First-principles data

Crystal, Symmetry, Case, Theory, Remark, Result
GeSnC, P2/c, -, GGA-PBEsol, "doubtful: the cells may differ in a second way, such as a distortion that only some of them made, so their differences needn't come from the stated change", density of states within about 0.4 eV of the Fermi level 0.092 states/eV per atom
tetragonal Ba2ScFeO6, #123, "ordering with P4/mmm symmetry, 67% of pairs unlike", GGA-PBEsol, doubtful, density of states within about 0.4 eV of the Fermi level 0.411 states/eV per atom; spin polarisation near the Fermi level -8.12 %